At the optB88-vdW level, an In-for-Sn substitution in YRh2Sn (I4/mmm) (1 in 8) (remark: doubtful: it includes the strain energy of another functional's geometry) shows a substitutional energy of 0.11 eV.
At the r2SCAN level, a neutral missing Cu atom in CuGa4Al (I4/mcm) (24-atom cell) shows an average outward movement of the atoms coordinating the defect site of -0.090 angstrom and a largest displacement magnitude among host-lattice atoms of 0.109 angstrom.
According to r2SCAN, a Ge-for-Sb substitution in SrMn2Sb2 (P-3m1) (1 in 12) has a unit-cell parameter a of 4.540 angstrom, a c lattice constant of 7.779 angstrom, a doped-site bond distance d_avg, averaged over the 4 nearest neighbours of 2.596 angstrom and a change in average atomic volume of -1.762 %.
At the r2SCAN level, Hf2VC3 (P-3m1) shows a V/N of 11.2 Å^3/atom.
According to PBEsol, Hf2RuZn(110) surface (P4/mmm) (9.1 Å film) has a WF of 4.27 eV.
At the r2SCAN level, CrRu3(001) surface (Pmmn) (9.2 Å film) shows an average distance from each atom to its closest neighbor of 2.539 angstrom, a separation of the film's two opposite outermost atomic planes of 7.523 angstrom and a closest atom–atom distance of 2.512 angstrom.
According to HSE06, the neutral B self-interstitial in BaBAsO5 (P3121) (24-atom cell) has a calculated widest band gap in the vicinity of the Fermi level of 2.318 eV, a calculated E_gap (HOMO-LUMO) of 2.082 eV, a total spin moment per cell of 1 μ_B and a maximum site-projected spin moment of 0.159 μ_B.
At the PBEsol level, Ru3Rh2CoAl6(001) surface (Immm) (12.5 Å film) shows a density of states within about 0.2 eV of the Fermi energy of 0.553 states/eV per atom.
At the HSE06 level, an In-for-Ag substitution in LaPd4Ag2 (I4/mmm) (1 in 8) shows a density of states within about 0.4 eV of the Fermi energy of 0.286 states/eV per atom.
At the HSE06 level, a neutral missing As atom (site 2 of 3) in In3Ga4As7 (R3) (28-atom cell) shows a calculated widest band gap in the vicinity of the Fermi level of 1.045 eV and a calculated E_gap (HOMO-LUMO) of 0.000 eV.
At the PET-OMAD-S (machine-learned potential) level, a Se-for-Mg substitution (6-fold site) in Mg2SiO4 (Cmc21) (1 in 20) shows a substitutional energy of 7.80 eV.
According to LDA, a (100)-oriented slab of Cr4Ru (about 10 Å thick ({210} on the underlying cubic axes), with W for the outermost Cr) has a density of states within about 0.2 eV of the Fermi energy of 1.097 states/eV per atom.
At the r2SCAN-L level, Na2PdH6 (Fm-3m) (remark: doubtful) shows a hole eff. mass (directional harmonic avg.) of 1.082 m₀.
According to HSE06, SnSi2 (Pm) has a calculated widest band gap in the vicinity of the Fermi level of 0.795 eV and a calculated E_gap (HOMO-LUMO) of 0.795 eV.
According to rVV10, BiRhBr6 (C2) has a V/N of 31.3 Å^3/atom.
At the r2SCAN+rVV10 level, Y2PdAuAl4(010) surface (Amm2) (10.9 Å film) shows a surface energy per unit area of 1.70 J/m2.